When the ligand transfer O* + Hhfac → O-H* + hfac*, which hands hfac to a top Ti atom (originally bonded to 5 O) on bare anatase TiO2(101) (1.55 nm² cell) is calculated with r²SCAN+rVV10, the length of the new O-Ti bond in the product is 2.07 Å and the length of the new H-O bond in the product is 1.00 Å.